Computed values

ZnBi (space group Pbca, #61), +0.8% (001) biaxial strain by LDA → density of states within about 0.4 eV of the Fermi level 0.138 states/eV per atom
WMoSe2Te2 (space group P21/m), +2.25% uniaxial strain along [100], other dimensions held by LDA → density of states within about 0.4 eV of the Fermi level 0.353 states/eV per atom